First-principles data

## Sr2Ni2Zn15 [R-3m]
r²SCAN results
minimum Zn–Zn interatomic distance: 2.50 Å
minimum Ni–Ni interatomic distance: 2.53 Å
shortest Sr–Ni distance: 3.16 Å

## ScHfAl [I4mm]
r²SCAN results
shortest Hf–Al distance: 2.95 Å
shortest Sc–Al distance: 3.01 Å

## Cs2Rb3IO6 [C2/m]
r²SCAN results
shortest I–O distance: 1.91 Å
shortest Rb–O distance: 2.78 Å
shortest Cs–O distance: 2.89 Å

## C7H11NO5 [P-1]
r2SCAN+rVV10 results
shortest H–O distance: 0.98 Å
shortest C–H distance: 1.08 Å
shortest C–O distance: 1.24 Å
shortest C–N distance: 1.34 Å

## Sr2AgIn2 [C2/m]
r²SCAN results
shortest Ag–In distance: 2.84 Å
shortest Sr–In distance: 3.40 Å
shortest Sr–Ag distance: 3.42 Å

## RbK5O3 [C2/m]
r2SCAN+rVV10 results
shortest K–O distance: 2.61 Å
shortest Rb–O distance: 2.71 Å

## Y5Si2Te [I4/mcm]
r²SCAN results
shortest Y–Si distance: 2.88 Å
shortest Y–Te distance: 3.28 Å

## YTi2Co9 [R-3m]
r²SCAN results
minimum Co–Co interatomic distance: 2.34 Å
shortest Ti–Co distance: 2.75 Å
shortest Y–Co distance: 2.78 Å

## meyerhofferite (CaB3O3(OH)5·H2O)
r2SCAN+rVV10 results
shortest H–O distance: 0.97 Å
shortest B–O distance: 1.36 Å
shortest Ca–O distance: 2.37 Å

## CuSc2InS4 [Cmcm]
r²SCAN results
shortest Cu–S distance: 2.27 Å
shortest Sc–S distance: 2.57 Å
shortest In–S distance: 2.96 Å

## Tl3In3CrBr8 [C2/m]
r2SCAN+U+rVV10 results
shortest Cr–Br distance: 2.59 Å
shortest In–Br distance: 3.23 Å
shortest Tl–Br distance: 3.26 Å

## Ag3I2Cl [P3m1]
r2SCAN+rVV10 results
shortest Ag–Cl distance: 2.57 Å
shortest Ag–I distance: 2.79 Å

## Y3Sc [P-6m2]
r²SCAN results
shortest Y–Sc distance: 3.44 Å
minimum Y–Y interatomic distance: 3.56 Å

## ScV4Ru5 [P4/mmm]
r²SCAN results
shortest V–Ru distance: 2.55 Å
shortest Sc–Ru distance: 2.76 Å

## Hf3VPd12 [P4/mmm]
r²SCAN results
shortest Hf–Pd distance: 2.77 Å
minimum Pd–Pd interatomic distance: 2.77 Å
shortest V–Pd distance: 2.77 Å

## Sr5InAl2 [I4/mcm]
r²SCAN results
minimum Al–Al interatomic distance: 2.54 Å
shortest Sr–Al distance: 3.45 Å
shortest Sr–In distance: 3.63 Å

## ScZrNi2Al4 [Amm2]
r²SCAN results
shortest Ni–Al distance: 2.40 Å
shortest Sc–Ni distance: 2.62 Å
shortest Zr–Ni distance: 2.62 Å

## C8H5Cl2NO [P21/c]
r2SCAN+rVV10 results
shortest H–N distance: 1.03 Å
shortest C–H distance: 1.08 Å
shortest C–O distance: 1.22 Å
minimum C–C interatomic distance: 1.38 Å
shortest C–Cl distance: 1.78 Å

## Pt3Ag3Au [P63/m]
r²SCAN results
minimum Pt–Pt interatomic distance: 2.76 Å
shortest Pt–Ag distance: 2.82 Å
shortest Ag–Au distance: 2.84 Å

## KPaTiO5 [C2/c]
r²SCAN results
shortest Ti–O distance: 1.82 Å
shortest Pa–O distance: 2.12 Å
shortest K–O distance: 2.61 Å

## ordered CaIrGa0.5Al0.5 [Ibam]
r²SCAN results
shortest Ir–Al distance: 2.49 Å
shortest Ir–Ga distance: 2.53 Å
shortest Ca–Ir distance: 3.11 Å

## SnI4 [P-43m]
r2SCAN+rVV10 results
shortest Sn–I distance: 2.69 Å

## KLi2CuI4 [I-42m]
r2SCAN+rVV10 results
shortest Cu–I distance: 2.60 Å
shortest Li–I distance: 2.84 Å
shortest K–I distance: 3.47 Å

## Rb2Mn(SO4)F3 [P21/c]
r2SCAN+U results
shortest S–O distance: 1.46 Å
shortest Mn–F distance: 1.82 Å
shortest Rb–F distance: 2.83 Å
shortest Rb–O distance: 2.84 Å

## Li7N2At [R3m]
r²SCAN results
shortest Li–N distance: 1.97 Å
minimum Li–Li interatomic distance: 2.06 Å
shortest Li–At distance: 2.86 Å

## Ce2HfSe5 [Pnma]
r²SCAN results
shortest Hf–Se distance: 2.67 Å
shortest Ce–Se distance: 3.04 Å

## Sc5Bi4 [I4/m]
r2SCAN+rVV10 results
shortest Sc–Bi distance: 2.94 Å

## Ti3InO [Cmcm]
r²SCAN results
shortest Ti–O distance: 2.05 Å
shortest Ti–In distance: 2.78 Å

## K6Hg3F14 [P3]
r²SCAN results
shortest Hg–F distance: 2.08 Å
shortest K–F distance: 2.55 Å

## Ba4YZn5 [P4/mmm]
r²SCAN results
minimum Zn–Zn interatomic distance: 2.79 Å
shortest Y–Zn distance: 3.11 Å
shortest Ba–Zn distance: 3.47 Å

## Ca4Y3S8 [C2/m]
r²SCAN results
shortest Y–S distance: 2.73 Å
shortest Ca–S distance: 2.77 Å

## ordered RhIn0.5Ga0.5 [P4/mmm]
r²SCAN results
shortest Rh–Ga distance: 2.70 Å
shortest Rh–In distance: 2.70 Å